Calculated properties

DFT-r2SCAN run on RuIr4(1 1 0) [I4/m], 17.1 Å thick film finished: surface energy = 3.45 J/m2
DFT-PBEsol run on Mg12B23C [R32], widely separated impurity pair finished: average DOS within approximately ±0.4 eV of the Fermi level = 0.217 states/eV per atom, energy change ΔE on forming the pair from isolated defects = -0.004 eV
DFT (LDA) run on Ti7Cu3Al4 [P4mm] finished: average DOS within approximately ±0.4 eV of the Fermi level = 0.917 states/eV per atom
r2SCAN+D3(BJ)-ATM run on LiBeN(0 0 1) [P21/c], 7.1 Å thick film finished: surface energy = 2.87 J/m2
DFT-r2SCAN run on La5Sn3Br [P63/mcm], V_{Br}⁰, 36-atom host supercell finished: mean outward displacement of first-shell atoms from the defect site = -0.112 Å, greatest distance moved by any host atom = 0.135 Å
DFT (LDA) run on Ni7Ge4 [P-6m2], neutral Ni-on-Ge antisite (10-fold site), 33-atom cell, Ni-rich (remark: doubtful: it includes the strain energy of another functional's geometry) finished: formation enthalpy = -0.28 eV
DFT-r2SCAN run on PtAgBi2 [P-3m1], (10-10) surface, 3.8 Å film (remark: doubtful) finished: workfunction = 4.38 eV
LAK run on Zr5Pb3Sn [P63/mcm], In_{Sn}, 1 of 4 replaced finished: average DOS within approximately ±0.4 eV of the Fermi level = 0.560 states/eV per atom
BEEF-vdW run on CaI2 [R-3m], S_{I}, 1 of 24 replaced finished: total spin moment m_s of the cell = 1.002 μ_B
DFT-PBEsol run on WRh3(1 0 0) [Pmmn], 4.3 Å thick film finished: average DOS within approximately ±0.2 eV of the Fermi level = 1.374 states/eV per atom
LAK run on CuAl6 [I4/mmm], Ag substituting for Cu, 1 in 5 (remark: doubtful: it includes the strain energy of another functional's geometry) finished: ΔE_sub = 0.89 eV
DFT-r2SCAN run on Pt3Cu4(1 0 0) [C2/m], 15.6 Å thick film finished: workfunction = 4.84 eV